With MACE-MPA-0 (machine-learned potential), we obtain for ScAl2InO6 (Cm, no. 8) an aggregate shear-wave velocity VS of 3.547 km s⁻¹ and an elastic Debye temperature θD of 527.1 K. Calculations on In8TeSeS6 (Cm, no. 8) with PET-OMAD-S (machine-learned potential) (remark: doubtful: it relaxed to a cell whose proportions differ from the given one's by over 8%) yield an aggregate shear-wave velocity VS of 1.763 km s⁻¹ and an elastic Debye temperature θD of 200.3 K. With DFT-PBE, we obtain for Si4GeC3 (P-43m, no. 215) an aggregate shear-wave velocity VS of 5.539 km s⁻¹ and an elastic Debye temperature θD of 778.1 K. With PET-OMat-S (machine-learned potential), we obtain for NbTaV2Se8 (P-1, no. 2) an aggregate shear-wave velocity VS of 2.602 km s⁻¹ and an elastic Debye temperature θD of 306.7 K. With MACE-MPA-0+D3(BJ) (machine-learned potential), we obtain for Na2BaMgPNO8 (P3, no. 143) an aggregate shear-wave velocity VS of 3.263 km s⁻¹ and an elastic Debye temperature θD of 471.0 K. With PET-OMAD-S (machine-learned potential), we obtain for TaNbMoWAs8 (Cm, no. 8) an aggregate shear-wave velocity VS of 2.936 km s⁻¹ and an elastic Debye temperature θD of 376.4 K. Calculations on TeSe8 (P1, no. 1) with SevenNet-l3i5+D3(BJ) (machine-learned potential) (remark: doubtful: it relaxed to a cell whose proportions differ from the given one's by over 8%) yield an aggregate shear-wave velocity VS of 1.363 km s⁻¹ and an elastic Debye temperature θD of 153.9 K. Calculations on YSc4AlN6 (Cm) with DFT-PBE yield an aggregate shear-wave velocity VS of 5.268 km s⁻¹ and an elastic Debye temperature θD of 765.5 K. Calculations on Sn4S5TeSe2 (Cm, no. 8) with DFT-r2SCAN yield an aggregate shear-wave velocity VS of 2.255 km s⁻¹ and an elastic Debye temperature θD of 251.6 K. With SevenNet-l3i5 (machine-learned potential), we obtain for TiVNb2O8 (C222, no. 21) an aggregate shear-wave velocity VS of 2.654 km s⁻¹ and an elastic Debye temperature θD of 381.1 K. With SevenNet-0 (machine-learned potential), we obtain for Al3InP4 (P-43m, no. 215) an aggregate shear-wave velocity VS of 3.321 km s⁻¹ and an elastic Debye temperature θD of 394.4 K. Calculations on In4Se3S (Pm-3m, no. 221) with PET-MAD-S 1.6 (machine-learned potential) yield an aggregate shear-wave velocity VS of 1.914 km s⁻¹ and an elastic Debye temperature θD of 219.4 K. With MACE-MPA-0 (machine-learned potential), we obtain for Sr4TeS3 (Pm-3m, no. 221) an aggregate shear-wave velocity VS of 2.709 km s⁻¹ and an elastic Debye temperature θD of 285.6 K. Calculations on Zn2CdHgS4 (P-42m, no. 111) with MACE-MPA-0 (machine-learned potential) yield an aggregate shear-wave velocity VS of 2.112 km s⁻¹ and an elastic Debye temperature θD of 247.1 K. With Stillinger-Weber (force field), we obtain for Zn3Cd2HgS6 (P1) an aggregate shear-wave velocity VS of 2.381 km s⁻¹ and an elastic Debye temperature θD of 282.2 K. With PET-OMat-S (machine-learned potential), we obtain for K4Br3Cl (Im-3m) an aggregate shear-wave velocity VS of 1.604 km s⁻¹ and an elastic Debye temperature θD of 168.4 K.